Computed values

crystal; symmetry; theory; result
Au1 Ba1 Te2; No. 122; r2SCAN+rVV10; "mean net atomic charge of Ba from Bader analysis 1.40 e; mean net atomic charge of Au from Bader analysis -0.36 e; mean net atomic charge of Te from Bader analysis -0.52 e"
Ca2P2O7·2H2O; P-1; DFT (r2SCAN); "mean net atomic charge of Ca from Bader analysis 1.67 e; mean net atomic charge of H from Bader analysis 0.63 e; mean net atomic charge of P from Bader analysis 3.87 e; mean net atomic charge of O from Bader analysis -1.51 e"
Na2MnP2O7; P-1; r2SCAN+U; "mean net atomic charge of Na from Bader analysis 0.90 e; mean net atomic charge of Mn from Bader analysis 1.62 e; mean net atomic charge of P from Bader analysis 3.87 e; mean net atomic charge of O from Bader analysis -1.59 e"
As1 Ga1 La4 Se2; No. 10; r2SCAN+rVV10; "mean net atomic charge of La from Bader analysis 1.56 e; mean net atomic charge of Ga from Bader analysis -1.67 e; mean net atomic charge of As from Bader analysis -1.75 e; mean net atomic charge of Se from Bader analysis -1.41 e"
C22H40N10O8; No. 2; r2SCAN+rVV10; "mean net atomic charge of C from Bader analysis 0.49 e; mean net atomic charge of H from Bader analysis 0.32 e; mean net atomic charge of O from Bader analysis -1.27 e; mean net atomic charge of N from Bader analysis -1.34 e"
Al10 Os2 Yb1; No. 63; DFT (r2SCAN); "mean net atomic charge of Yb from Bader analysis 1.36 e; mean net atomic charge of Os from Bader analysis -6.32 e; mean net atomic charge of Al from Bader analysis 1.13 e"
C10H10K2O8S2; P21/c; r2SCAN+rVV10; "mean net atomic charge of K from Bader analysis 0.89 e; mean net atomic charge of H from Bader analysis 0.30 e; mean net atomic charge of C from Bader analysis -0.05 e; mean net atomic charge of O from Bader analysis -1.38 e; mean net atomic charge of S from Bader analysis 3.38 e"
WRh2Pt; I4/mmm; DFT (r2SCAN); "mean net atomic charge of W from Bader analysis 1.18 e; mean net atomic charge of Rh from Bader analysis -0.26 e; mean net atomic charge of Pt from Bader analysis -0.67 e"
O12 Sn1 Ta1 V3; No. 161; DFT (r2SCAN); "mean net atomic charge of Sn from Bader analysis 2.73 e; mean net atomic charge of Ta from Bader analysis 3.11 e; mean net atomic charge of V from Bader analysis 2.33 e; mean net atomic charge of O from Bader analysis -1.07 e"
Li3 Nb4 O12; No. 1; DFT (r2SCAN); "mean net atomic charge of Li from Bader analysis 0.91 e; mean net atomic charge of Nb from Bader analysis 2.88 e; mean net atomic charge of O from Bader analysis -1.19 e"
CsTlCdBr4; P21/m; r2SCAN+rVV10; "mean net atomic charge of Cs from Bader analysis 0.86 e; mean net atomic charge of Tl from Bader analysis 0.70 e; mean net atomic charge of Cd from Bader analysis 0.98 e; mean net atomic charge of Br from Bader analysis -0.63 e"
Ga3 Ir4 Ta1 Y2; No. 115; DFT (r2SCAN); "mean net atomic charge of Y from Bader analysis 1.84 e; mean net atomic charge of Ta from Bader analysis 1.38 e; mean net atomic charge of Ir from Bader analysis -1.51 e; mean net atomic charge of Ga from Bader analysis 0.33 e"
Pb3 Te6 Th1 Tl2; No. 12; r2SCAN+rVV10; "mean net atomic charge of Tl from Bader analysis 0.43 e; mean net atomic charge of Pb from Bader analysis 0.79 e; mean net atomic charge of Th from Bader analysis 2.00 e; mean net atomic charge of Te from Bader analysis -0.87 e"
Ag2 Ga1 Ge1 Sr1; No. 107; DFT (r2SCAN); "mean net atomic charge of Sr from Bader analysis 1.41 e; mean net atomic charge of Ag from Bader analysis -0.38 e; mean net atomic charge of Ga from Bader analysis -0.09 e; mean net atomic charge of Ge from Bader analysis -0.56 e"
As3 Ni4 S4 Se1; No. 146; DFT (r2SCAN); "mean net atomic charge of Ni from Bader analysis 0.47 e; mean net atomic charge of As from Bader analysis 0.22 e; mean net atomic charge of Se from Bader analysis -0.14 e; mean net atomic charge of S from Bader analysis -0.60 e"
Zr3AlGe5; Amm2; DFT (r2SCAN); "mean net atomic charge of Zr from Bader analysis 1.39 e; mean net atomic charge of Al from Bader analysis 0.70 e; mean net atomic charge of Ge from Bader analysis -0.98 e"